With transition-state theory on rev-vdW-DF2//r2SCAN+rVV10, we obtain for the reaction O-H* + AlCl3 → O-AlCl2* + HCl (first ligand exchange) on hydroxylated bixbyite In2O3(111), with 3.4 bridging OH per nm² (1.78 nm² cell) (remark: r2SCAN+rVV10 missed its lab check on barriers; the products lie above the transition state; the saddle may be that of another motion) a log10 of the rate coefficient in s⁻¹ for crossing the barrier out of the adsorbed state at 100 °C of -1.2, a log10 of the rate coefficient in s⁻¹ for crossing the barrier out of the adsorbed state at 200 °C of 1.9, a log10 of the rate coefficient in s⁻¹ for crossing the barrier out of the adsorbed state at 300 °C of 3.8 and a log10 of the rate coefficient in s⁻¹ for crossing the barrier out of the adsorbed state at 400 °C of 5.2. Calculations on the etch step (*N)2(*NH)SiF + HF(g) → (*N)2SiF2···*NH2 (HF adding across the Si-N back bond (to *NH); biaxially strained by +4%) on β-Si3N4(0001) with NH2 and NH coverages of 6.0 and 6.0 nm⁻² (1.62 nm² slab model) with transition-state theory on r2SCAN+rVV10 (remark: this method missed its lab check on barriers; a higher saddle may lie on the way) yield a common logarithm of the rate coefficient in s⁻¹ for crossing the barrier from the adsorbed state at 25 °C of -9.5, a common logarithm of the rate coefficient in s⁻¹ for crossing the barrier from the adsorbed state at 250 °C of -0.1 and a common logarithm of the rate coefficient in s⁻¹ for crossing the barrier from the adsorbed state at 600 °C of 4.9. Calculations on the reaction O-Ta(NMe2)2(OH)2* + H2O → O-Ta(NMe2)(OH)3* + HNMe2 (co-reactant's ligand exchange; following O-H* + Ta(NMe2)5 → O-Ta(NMe2)4* + HNMe2 and then O-Ta(NMe2)4* + H2O → O-Ta(NMe2)3(OH)* + HNMe2 and then O-Ta(NMe2)3(OH)* + H2O → O-Ta(NMe2)2(OH)2* + HNMe2; the grafted Ta is bonded to one O and one OH of the surface) on SiO2(101) (α-cristobalite, 4.9 single silanols/nm²) (lateral cell size 1.63 nm²) with transition-state theory on HSE06-D3(BJ)//r2SCAN+rVV10 (remark: r2SCAN+rVV10 missed its lab check on barriers; the products lie above the transition state) yield a common logarithm of the rate coefficient in s⁻¹ for reaction from the adsorbed state at T = 400 °C of 9.7. With transition-state theory on r2SCAN+rVV10, we obtain for the reaction O-H* + O-SiH(NMe2)2* → (O)2SiH(NMe2)* + HNMe2 (later ligand exchange; following O-H* + SiH(NMe2)3 → O-SiH(NMe2)2* + HNMe2; the grafted Si is bonded to one O of the surface) on hydroxylated monoclinic-phase HfO2(001) at 7.6 bridging OH per nm² (lateral cell size 1.06 nm²) (remark: this method missed its lab check on barriers; a higher saddle may lie on the way; a lower path may exist; the products lie above the transition state) a common logarithm of the barrier-crossing rate coefficient in s⁻¹ at 100 °C of 0.8, a common logarithm of the barrier-crossing rate coefficient in s⁻¹ at 200 °C of 3.3, a common logarithm of the barrier-crossing rate coefficient in s⁻¹ at 300 °C of 4.9 and a common logarithm of the barrier-crossing rate coefficient in s⁻¹ at 400 °C of 6.0. With transition-state theory on r2SCAN+rVV10, we obtain for the reaction PH2C(CH3)3(g) → PHC(CH3)3* + H* (dissociative adsorption; PHC(CH3)3 goes to the Ge rest atom and H to the Ge adatom) at an adatom and the nearest rest atom (bare Ge and bare Ge) on clean Ge(111)-2x2, adatom model (lateral cell area of 1.66 nm²) (remark: this method missed its lab check on barriers) a log10 of the rate coefficient in s⁻¹ for crossing the barrier out of the adsorbed state at 300 °C of 9.7, a log10 of the rate coefficient in s⁻¹ for crossing the barrier out of the adsorbed state at 400 °C of 10.2 and a log10 of the rate coefficient in s⁻¹ for crossing the barrier out of the adsorbed state at 500 °C of 10.5. Calculations on the reaction Bi (second layer) + Ge (top layer) → Bi (top layer) + Ge (second layer) (direct exchange between the top two layers; the two bonded atoms swap places directly, with no adatom or vacancy to help) on clean Ge(001)-(2×1) (lateral cell area of 2.56 nm²) with transition-state theory on RPBE//r2SCAN+rVV10 (remark: not checked against measurements; its electronic state is in doubt; may be too high, as neighbouring dimers tilt alike at a saddle) yield a base-10 logarithm of the barrier-crossing rate constant in s⁻¹ at 300 °C of 7.7, a base-10 logarithm of the barrier-crossing rate constant in s⁻¹ at 400 °C of 8.5 and a base-10 logarithm of the barrier-crossing rate constant in s⁻¹ at 500 °C of 9.1. Calculations on the reaction Br* + H* → HBr(g) (recombinative desorption) at the two atoms of one dimer (Ge-Br and Sn-H) on otherwise clean Ge(001)-2×1 (2.56 nm² cell) with transition-state theory on HSE06-D3(BJ)//r2SCAN+rVV10 (remark: r2SCAN+rVV10 missed its lab check on barriers; the products lie above the transition state) yield a base-10 logarithm of the barrier-crossing rate constant in s⁻¹ at 300 °C of 0.4, a base-10 logarithm of the barrier-crossing rate constant in s⁻¹ at 400 °C of 2.2 and a base-10 logarithm of the barrier-crossing rate constant in s⁻¹ at 500 °C of 3.6. Calculations on the reaction O-H* + TiCl4 → O-TiCl3* + HCl (first ligand exchange) on GaAs(110) surface with every top-layer Ga capped by one OH and every top-layer As capped by one H (lateral cell area of 1.35 nm²) with transition-state theory on r2SCAN+rVV10 (remark: this method missed its lab check on barriers; a lower path may exist) yield a log10 of the rate coefficient in s⁻¹ for crossing the barrier out of the adsorbed state at 100 °C of 6.5, a log10 of the rate coefficient in s⁻¹ for crossing the barrier out of the adsorbed state at 200 °C of 7.9, a log10 of the rate coefficient in s⁻¹ for crossing the barrier out of the adsorbed state at 300 °C of 8.8 and a log10 of the rate coefficient in s⁻¹ for crossing the barrier out of the adsorbed state at 400 °C of 9.5. With transition-state theory on RPBE//r2SCAN+rVV10, we obtain for the etch step (*NH)2(*O)Si(OH) + HF(g) + NH3(g) → (*NH)(*O)SiF(OH) + *NH2 + NH3(g) (HF breaking the Si-N back bond, with NH3 as the proton's relay) on amorphous Si2N2O with 1.7 × 10¹⁴ NH2/cm², 3.4 × 10¹⁴ OH/cm² and 3.4 × 10¹⁴ NH/cm² (Si site with initial bond lengths Si-O 1.62, 1.66 Å and Si-N 1.70, 1.73 Å, breaking the 1.73 Å bond, 1.18 nm² cell) (remark: r2SCAN+rVV10 missed its lab check on barriers; a higher saddle may lie on the way; a proton is already shared or passed in the adsorbed state; its edge-sharing tetrahedra may be unusually reactive; one patch of a glass that a learned potential made; one site of one small amorphous model; the surface is metastable, as it has a lower form) a common logarithm of the rate coefficient in s⁻¹ for crossing the barrier from the adsorbed state at 25 °C of -11.7, a common logarithm of the rate coefficient in s⁻¹ for crossing the barrier from the adsorbed state at 250 °C of -1.1 and a common logarithm of the rate coefficient in s⁻¹ for crossing the barrier from the adsorbed state at 600 °C of 4.5. With transition-state theory on RPBE//r2SCAN+rVV10, we obtain for the reaction SiH2Cl* → SiH2* + Cl* (decomposition of an adsorbed fragment; the group's Cl moves to a surface Si atom that is three or more bonds from its site, and its Si atom bonds to a surface Si atom that is two bonds from its site) at the two atoms of one dimer (Ge-SiH2Cl and Ge-Cl) on otherwise bare Si(001)-(2×1) (lateral cell area of 2.36 nm²) (remark: r2SCAN+rVV10 missed its lab check on barriers; a state with two lone dangling bonds may have a lower, spin-polarized form; the reference surface relaxed to a lower form) a base-10 logarithm of the barrier-crossing rate constant in s⁻¹ at 400 °C of 6.6, a base-10 logarithm of the barrier-crossing rate constant in s⁻¹ at 600 °C of 7.8 and a base-10 logarithm of the barrier-crossing rate constant in s⁻¹ at 800 °C of 8.5. With transition-state theory on HSE06-D3(BJ)//r2SCAN+rVV10, we obtain for the reaction O-SiH2(NEt2)* + H2O → O-SiH2(OH)* + HNEt2 (co-reactant's ligand exchange; following O-H* + SiH2(NEt2)2 → O-SiH2(NEt2)* + HNEt2; the grafted Si is bonded to one O of the surface) on hydroxylated α-Al2O3(0001), with 15.3 bridging OH per nm² (1.37 nm² cell) (remark: r2SCAN+rVV10 missed its lab check on barriers; a higher saddle may lie on the way) a common logarithm of the rate coefficient in s⁻¹ for reaction from the adsorbed state at T = 300 °C of -3.8 and a common logarithm of the rate coefficient in s⁻¹ for reaction from the adsorbed state at T = 400 °C of -1.5. With transition-state theory on r2SCAN+rVV10, we obtain for the reaction O-H* + Ga(iPr)3 → O-Ga(iPr)2* + C3H8 (first ligand exchange) on hydroxyl-terminated β-Ga2O3(010), 5.8 terminal OH and 5.8 bridging OH per nm² (lateral cell area of 1.37 nm²) (remark: this method missed its lab check on barriers) a log10 of the rate coefficient in s⁻¹ for crossing the barrier out of the adsorbed state at 100 °C of 2.6, a log10 of the rate coefficient in s⁻¹ for crossing the barrier out of the adsorbed state at 200 °C of 4.8, a log10 of the rate coefficient in s⁻¹ for crossing the barrier out of the adsorbed state at 300 °C of 6.3 and a log10 of the rate coefficient in s⁻¹ for crossing the barrier out of the adsorbed state at 400 °C of 7.3. With transition-state theory on r2SCAN+rVV10, we obtain for the ligand transfer F* + AlCl(CH3)2 → Cl* + AlF(CH3)2, which hands Cl to a top Hf atom (originally bonded to 6 F) on HfF4(-111) (A = 1.78 nm² per surface cell) (remark: this method missed its lab check on barriers; a higher saddle may lie on the way; a lower path may exist; the products lie above the transition state) a log10 of the unimolecular rate constant in s⁻¹ at 150 °C, adsorbed state to transition state of 10.6, a log10 of the unimolecular rate constant in s⁻¹ at 250 °C, adsorbed state to transition state of 10.9 and a log10 of the unimolecular rate constant in s⁻¹ at 350 °C, adsorbed state to transition state of 11.1. Calculations on the etch step O3(g) → O (on 1 S) + O2 (near the surface, with no covalent bond to it) (O3 breaking its O-O bond) on monolayer WS2 (1.39 nm² cell) with transition-state theory on HSE06-D3(BJ)//r2SCAN+rVV10 (remark: not checked against measurements; a spin crossing wasn't calculated; its electronic state is in doubt) yield a log10 of the unimolecular rate constant in s⁻¹ at 25 °C, adsorbed state to transition state of -3.1. With transition-state theory on r2SCAN+rVV10, we obtain for the reaction O-ZnMe* + H2O → O-Zn(OH)* + CH4 (co-reactant's ligand exchange; following O-H* + ZnMe2 → O-ZnMe* + CH4; the grafted Zn is bonded to two O of the surface) on OH-terminated amorphous InGaZnO4 (6.9 OH nm⁻²) (lateral cell size 1.16 nm²) (remark: this method missed its lab check on barriers; a lower path may exist; one patch of a glass that a learned potential made; the barrier may be largely the molecule's release from another site) a common logarithm of the rate coefficient in s⁻¹ for reaction from the adsorbed state at T = 400 °C of 2.9. With transition-state theory on ωB97M-V//r2SCAN+rVV10, we obtain for the reaction O-Zr(NMe2)3* + H2O → O-Zr(NMe2)2(OH)* + HNMe2 (co-reactant's ligand exchange; following O-H* + Zr(NMe2)4 → O-Zr(NMe2)3* + HNMe2; the grafted Zr is bonded to two O and one OH of the surface) on amorphous Ta2O5 with 4.7 OH per nm² (1.27 nm² cell) (remark: r2SCAN+rVV10 missed its lab check on barriers; a higher saddle may lie on the way; one patch of a glass that a learned potential made; the reference surface relaxed to a lower form; the starting fragment isn't quite the equation's) a log10 of the rate coefficient in s⁻¹ for crossing the barrier out of the adsorbed state at 300 °C of 4.9 and a log10 of the rate coefficient in s⁻¹ for crossing the barrier out of the adsorbed state at 400 °C of 6.0. With transition-state theory on RPBE//r2SCAN+rVV10, we obtain for the reaction GaCl3(g) → GaCl2* + Cl* (dissociative adsorption; GaCl2 goes to the As atom and Cl to the Al atom) at two bonded surface atoms (bare Al and bare As) on clean (110) surface of AlAs (lateral cell size 1.36 nm²) (remark: r2SCAN+rVV10 missed its lab check on barriers; the saddle may be that of another motion) a common logarithm of the rate coefficient in s⁻¹ for reaction from the adsorbed state at T = 400 °C of 9.7, a common logarithm of the rate coefficient in s⁻¹ for reaction from the adsorbed state at T = 550 °C of 10.3 and a common logarithm of the rate coefficient in s⁻¹ for reaction from the adsorbed state at T = 700 °C of 10.7. Calculations on the reaction NH3 → NH2* + H* (dissociative adsorption) on GaN(10-10) clean surface (lateral cell area of 0.99 nm²) with transition-state theory on ωB97M-V//r2SCAN+rVV10 (remark: r2SCAN+rVV10 missed its lab check on barriers) yield a log10 of the rate coefficient in s⁻¹ for crossing the barrier out of the adsorbed state at 100 °C of 10.5, a log10 of the rate coefficient in s⁻¹ for crossing the barrier out of the adsorbed state at 200 °C of 10.9, a log10 of the rate coefficient in s⁻¹ for crossing the barrier out of the adsorbed state at 300 °C of 11.3 and a log10 of the rate coefficient in s⁻¹ for crossing the barrier out of the adsorbed state at 400 °C of 11.5. With transition-state theory on r2SCAN+rVV10, we obtain for the reaction ZnEt* → Zn* + Et* (further dissociation; following ZnEt2 → ZnEt* + Et*; the grafted Zn is bonded to one O of the surface) on uncovered monoclinic ZrO2(-111) (lateral cell area of 1.33 nm²) (remark: not checked against measurements; the saddle may be that of another motion) a base-10 logarithm of the barrier-crossing rate constant in s⁻¹ at 100 °C of -16.8, a base-10 logarithm of the barrier-crossing rate constant in s⁻¹ at 200 °C of -10.7, a base-10 logarithm of the barrier-crossing rate constant in s⁻¹ at 300 °C of -6.8 and a base-10 logarithm of the barrier-crossing rate constant in s⁻¹ at 400 °C of -4.0. With transition-state theory on ωB97M-V//r2SCAN+rVV10, we obtain for the reaction O-TaCl4* + H2O → O-TaCl3(OH)* + HCl (co-reactant's ligand exchange; following O-H* + TaCl5 → O-TaCl4* + HCl; the grafted Ta is bonded to two O of the surface; one surface proton has also moved) on hydroxylated hexagonal La2O3(0001) (10.0 OH nm⁻²) (lateral cell area of 1.20 nm²) (remark: r2SCAN+rVV10 missed its lab check on barriers; a lower path may exist; the products lie above the transition state; the saddle may be that of another motion) a log10 of the rate coefficient in s⁻¹ for crossing the barrier out of the adsorbed state at 300 °C of 8.2 and a log10 of the rate coefficient in s⁻¹ for crossing the barrier out of the adsorbed state at 400 °C of 9.0. With transition-state theory on RPBE//r2SCAN+rVV10, we obtain for the reaction AlMe2* → AlMe* + Me* (further dissociation; following AlMe3 → AlMe2* + Me*; the grafted Al is bonded to three Co of the surface) on bare Co(0001) (0.84 nm² cell) (remark: not checked against measurements; this method's largest rise lies between other states) a log10 k (s⁻¹) for barrier crossing from the initial state of the path, 100 °C of 9.3, a log10 k (s⁻¹) for barrier crossing from the initial state of the path, 200 °C of 9.8, a log10 k (s⁻¹) for barrier crossing from the initial state of the path, 300 °C of 10.2 and a log10 k (s⁻¹) for barrier crossing from the initial state of the path, 400 °C of 10.4. With transition-state theory on HSE06-D3(BJ)//r2SCAN+rVV10, we obtain for the reaction Cl* + H* → HCl(g) (recombinative desorption) at two bonded surface atoms (Al-Cl and Sb-H) on otherwise clean AlSb(110) (1.61 nm² cell) (remark: r2SCAN+rVV10 missed its lab check on barriers; the products lie above the transition state) a base-10 logarithm of the barrier-crossing rate constant in s⁻¹ at 400 °C of 2.2, a base-10 logarithm of the barrier-crossing rate constant in s⁻¹ at 550 °C of 4.2 and a base-10 logarithm of the barrier-crossing rate constant in s⁻¹ at 700 °C of 5.6. With transition-state theory on r2SCAN+rVV10, we obtain for the etch step *TaO + *Cl → TaOCl(g) (the Ta is an adatom, and takes Cl from the terrace) on Ta(110) with 0.8 Cl per nm² on its terrace (1.23 nm² cell) (remark: not checked against measurements; the products lie above the transition state) a log₁₀ k at 25 °C (k in s⁻¹, from the initial state) of 5.5, a log₁₀ k at 250 °C (k in s⁻¹, from the initial state) of 8.6 and a log₁₀ k at 600 °C (k in s⁻¹, from the initial state) of 10.3. Calculations on the reaction InCH3(g) + NH2* → NH(InH(CH3))* (insertion in a surface bond) at a surface In atom on H-terminated InN(0001) apart from the reaction site (θ_H = 0.75 ML, neighbouring In site occupied by H, cell area 1.30 nm²) with transition-state theory on RPBE//r2SCAN+rVV10 (remark: not checked against measurements; a higher saddle may lie on the way; the path was followed in a higher electronic state; the surface rearranged as it relaxed) yield a log10 of the rate coefficient in s⁻¹ for crossing the barrier out of the adsorbed state at 400 °C of -2.4, a log10 of the rate coefficient in s⁻¹ for crossing the barrier out of the adsorbed state at 550 °C of 0.4 and a log10 of the rate coefficient in s⁻¹ for crossing the barrier out of the adsorbed state at 700 °C of 2.4.